DFT results

HSE06 run on NaBiNiTeO₆ in #7 finished: V/N = 12 Å³/atom
r2SCAN run on Na₃Sb₃O₆(AsO₄)₂ in #14 finished: shear elastic modulus = 58 GPa, elastic modulus (E) = 144 GPa
r2SCAN run on Sn₆SiO₈ in #186 finished: volumetric mass density = 5.24 g/cm^3, formation energy with respect to competing phases = 45 meV atom⁻¹, cohesive energy (E_coh) = 4.81 eV/atom
r2SCAN run on BeAl₂SnN₄ in #7 finished: shear elastic modulus = 115 GPa, elastic modulus (E) = 286 GPa
HSE06 run on CsYTiNbO₆F in #4 finished: E_form = -3.1 eV/atom
r2SCAN run on Ti₆Pd₁₆Si₇ in #225 finished: V/N = 15 Å³/atom
r2SCAN run on Lu₇Pt₁₆Cu₇BeZn in #44 finished: net spin moment = 0.0 μ_B/atom
derived from HSE06, and from the study of self-trapping (r2SCAN+rVV10, with the carrier's self-interaction removed), with any spin-orbit correction run on dinitrogen tetroxide (N₂O₄) in #14 finished: calculated band gap (including any spin-orbit correction) minus the self-trapped hole level depth = 2.28 eV
PBEsol run on AuMoN₂ in #194 finished: volumetric mass density = 11.31 g/cm^3, formation energy with respect to competing phases = 178 meV atom⁻¹, total density of states (TDOS) at E_F = 0.44 per eV per atom
r2SCAN run on Cd₄SeS₃ in #121 finished: bulk elastic modulus = 58 GPa
r2SCAN run on Ge₂MoO₇ in #8 finished: bulk elastic modulus = 15 GPa
r2SCAN+rVV10 run on NaZn₃InTe₅ in #198 finished: volumetric mass density = 5.50 g/cm^3, formation energy with respect to competing phases = 35 meV atom⁻¹, cohesive energy (E_coh) = 2.71 eV/atom
r2SCAN run on LaY₂N₃ in #169, neutral missing nitrogen atom (VN) finished: vacancy-induced change in total magnetic moment = 0.00 μ_B
a hydrogen-like model (on r2SCAN+rVV10's band mass) run on Ag₂CdSnTe₂Se₂ in #42, hydrogen interstitial defect (Hᵢ) (remark: a hydrogen-like estimate) finished: depth of the deepest CTL from the closest band edge = 0.01 eV, donor transition level below the conduction band minimum = 0.01 eV
r2SCAN+rVV10 run on Mn4Se3Br2 in P-3m1 finished: net spin moment = 0.0 μ_B/atom
HSE06 run on In2GeTeSe in P3m1 finished: calculated direct band gap = 0.47 eV, calculated band gap with SOC = 0.36 eV